When a pair of substitutional Mn and Ru atoms on the Cu sublattice of Cu [Fm-3m, No. 225] (108 atoms in the defect-free supercell) is calculated with r²SCAN, the Mn–Ru interatomic distance (most energetically favourable geometry identified) is 2.50 Å.